DFT results

Ta₂CrMn₂Co (space group C2/m, monoclinic) by HSE06 => mean atomic volume 13 Å³/atom